Simulation summary

## GaOF (P41212)
r2SCAN shifted to the HSE06 gap results
ordinary-ray index of refraction at a wavelength of 589 nm: 1.66
nc(589 nm): 1.71

## SnIrTe (P21)
r2SCAN shifted to the HSE06 gap results
refractive index n at 24° from [100] (λ = 589 nm): 4.56
n (E ∥ b, λ = 589 nm): 4.78
principal refractive index at 589 nm (axis inclined 49° to c): 4.79

## Li4Ni5O10 (P-1)
r2SCAN+U shifted to the HSE06 gap results
index of refraction at 589 nm along a principal axis tilted 26° from b: 2.57
refractive index n at 18° from [100] (λ = 589 nm): 2.86
principal refractive index at 589 nm (axis inclined 42° to c): 3.02

## CrZrNbO6 (P42nm)
r2SCAN+U shifted to the HSE06 gap results
ordinary-ray index of refraction at a wavelength of 589 nm: 2.25
nc(589 nm): 2.37

## BaSrO2 (R-3m)
r2SCAN shifted to the HSE06 gap results
ordinary-ray index of refraction at a wavelength of 589 nm: 1.92
nc(589 nm): 1.93

## CuSiF6·4H2O (P21/c)
r2SCAN+rVV10 shifted to the HSE06 gap results
refractive index n at 5° from [100] (λ = 589 nm): 1.42
n (E ∥ b, λ = 589 nm): 1.42
refractive index at 589 nm nearly normal to the ab plane: 1.43

## C14H17NO2S3 (P-1)
r2SCAN+rVV10 shifted to the HSE06 gap results
refractive index n at 41° from [100] (λ = 589 nm): 1.71
index of refraction at 589 nm along a principal axis tilted 14° from b: 1.83
principal refractive index at 589 nm (axis inclined 36° to c): 1.97

## Cs4OsO6 (R-3c)
r2SCAN shifted to the HSE06 gap results
ordinary-ray index of refraction at a wavelength of 589 nm: 2.21
nc(589 nm): 2.28

## Ba3AlS4Cl (Pnma)
r2SCAN+rVV10 shifted to the HSE06 gap results
na(589 nm): 2.16
n (E ∥ b, λ = 589 nm): 2.18
nc(589 nm): 2.14

## Cs4Rb2Zn2O5 (C2/m)
r2SCAN shifted to the HSE06 gap results
principal refractive index at 589 nm (axis inclined 41° to c): 1.81
n (E ∥ b, λ = 589 nm): 1.89
refractive index n at 44° from [100] (λ = 589 nm): 1.90

## Na2CuV2O4F6·2H2O (P21/c)
r2SCAN shifted to the HSE06 gap results
principal refractive index at 589 nm (axis inclined 8° to c): 1.59
index of refraction at 589 nm approximately perpendicular to the bc-plane: 1.74
n (E ∥ b, λ = 589 nm): 1.85

## stannite-type copper manganese tin sulfide
r2SCAN shifted to the HSE06 gap results
ordinary-ray index of refraction at a wavelength of 589 nm: 2.89
nc(589 nm): 3.10

## LiBaNpN3 (Cmcm)
r2SCAN shifted to the HSE06 gap results
na(589 nm): 3.23
n (E ∥ b, λ = 589 nm): 2.64
nc(589 nm): 2.98

## WO(PO4) (C2/c)
r2SCAN+U shifted to the HSE06 gap results
refractive index at 589 nm normal to the bc plane: 2.02
n (E ∥ b, λ = 589 nm): 2.05
nc(589 nm): 2.26

## LaNbNi2Sn2 (Pmn21)
r2SCAN shifted to the HSE06 gap results
na(589 nm): 4.11
n (E ∥ b, λ = 589 nm): 4.09
nc(589 nm): 4.12

## FeBeSi (Fdd2)
r2SCAN shifted to the HSE06 gap results
na(589 nm): 5.06
n (E ∥ b, λ = 589 nm): 4.62
nc(589 nm): 4.42

## Ra2Cd(PO4)(P2O7) (Imm2)
r2SCAN shifted to the HSE06 gap results
na(589 nm): 1.32
n (E ∥ b, λ = 589 nm): 1.67
nc(589 nm): 1.39

## Tl2GeIBrCl2 (I4mm)
r2SCAN+rVV10 shifted to the HSE06 gap results
ordinary-ray index of refraction at a wavelength of 589 nm: 2.89
nc(589 nm): 2.69

## C10H12N2 (P21/c)
r2SCAN+rVV10 shifted to the HSE06 gap results
n (E ∥ b, λ = 589 nm): 1.70
refractive index n at 3° from [100] (λ = 589 nm): 1.76
refractive index at 589 nm nearly normal to the ab plane: 1.90

## BaGdCuSeS2 (Cmcm)
r2SCAN+rVV10 shifted to the HSE06 gap results
na(589 nm): 2.68
n (E ∥ b, λ = 589 nm): 2.58
nc(589 nm): 2.69

## CaPbI4 (C2/m)
r2SCAN+rVV10 shifted to the HSE06 gap results
refractive index n at 15° from [100] (λ = 589 nm): 2.29
n (E ∥ b, λ = 589 nm): 2.36
principal refractive index at 589 nm (axis inclined 14° to c): 2.37

## KZnRhF6 (Imma)
r2SCAN shifted to the HSE06 gap results
na(589 nm): 1.58
n (E ∥ b, λ = 589 nm): 1.63
nc(589 nm): 1.56

## olivine-type sodium lutetium germanate
r2SCAN shifted to the HSE06 gap results
na(589 nm): 1.77
n (E ∥ b, λ = 589 nm): 1.74
nc(589 nm): 1.76

## Cs3Sc3TiS8 (R-3m)
r2SCAN+rVV10 shifted to the HSE06 gap results
ordinary-ray index of refraction at a wavelength of 589 nm: 3.02
nc(589 nm): 2.46